crystal & system & method & remark & result \\
\hline
clean Si(001)-(2×1) under +3.0% biaxial strain & neutral Sb atom on Si's site, 2.51 nm² cell & rev-vdW-DF2//r2SCAN+rVV10 & r2SCAN+rVV10 missed its lab check; a bare dimer is flat rather than buckled in some state; a structure isn't fully relaxed; on this stretched face a flat dimer may be lower; the reference has a trapped carrier, so it depends on that one's depth & segregation energy from the ninth to the top atomic layer, negative if favourable -1.38 eV; E$_{seg}$(9→3), site below a dimer row, negative = favourable -0.07 eV \\
clean Si(001)-2×1, strained by −1.5% in its plane & neutral N atom on Si's site, 2.29 nm² cell & rev-vdW-DF2//r2SCAN+rVV10 & r2SCAN+rVV10 missed its lab check; includes a rearrangement of the surface & segregation energy from the ninth to the top atomic layer, negative if favourable -2.08 eV; ΔE$_{seg}$ (L9 → L3, trough site between dimer rows), <0 favourable 0.06 eV; E$_{seg}$(9→3), site below a dimer row, negative = favourable -1.37 eV; energy change on moving the atom from the ninth to the fourth layer, between dimer rows 0.00 eV; segregation energy from layer 9 to layer 4 (beneath a dimer row), negative if favorable -1.28 eV; E(layer 6) − E(layer 9) -0.13 eV \\